Computed values

r²SCAN run on zinc arsenide (ZnAs2) in No. 205 (remark: doubtful) finished: relative energy vs. the P-3m1 polymorph = -7.70 meV per atom